PET-OMat-S (machine-learned potential) gives GaB2N2P in #156 (at 15 GPa) a mean atomic volume of 9.2 Å^3/atom.

DFT (PBE) gives RuPdSi2 in #11 a mean atomic volume of 14.3 Å^3/atom.